DFT results

Within HSE12, CaHe2ZrF6 (Fm-3m) is found to have a calculated smallest direct gap of 9.990 eV.
Within r2SCAN+rVV10, barium substituting for rubidium (Ba_Rb) (10-fold site) in Rb5CoTeO2 (P4/mmm) (1 in 20) is found to have a substitution energy of -0.26 eV.
Within WC, MgHfBi (Fmmm) is found to have a calculated band gap of 0.00 eV.
The (100) surface of In5GaSb6 (C2) (6.8 Å film) was studied in DFT-PBEsol, where its ionization potential equals 4.67 eV.